First-principles data

Task: estimate the GGA-PBEsol result for the neutral tellurium self-interstitial (Teᵢ) in rhombohedral Zn₅Hg₂Te₇ (R3m, no. 160) (42-atom supercell, referenced to the pure elements).
Answer: defect formation energy 1.94 eV

Task: estimate the r2SCAN meta-GGA result for a neutral Pb-on-Se antisite (site 2 of 4) in Pb4SnSe4Te (Cm) (30-atom cell, from the pure elements).
Answer: defect formation energy 3.08 eV

Task: estimate the GGA-PBEsol result for the neutral rubidium vacancy (V_Rb) in monoclinic AuMgRbTe₂ (C2/m, no. 12) (30-atom supercell, referenced to the pure elements).
Answer: defect formation energy 2.69 eV

Task: estimate the r2SCAN meta-GGA result for the neutral magnesium vacancy (V_Mg) in rhombohedral HfY₂MgO₆ (R3, no. 146) (40-atom supercell, referenced to the pure elements).
Answer: defect formation energy 9.66 eV